Computed values

Crystal; Space group; Method; Compression modulus [GPa]
CuAlTeSe; Cc; r2SCAN+rVV10; 66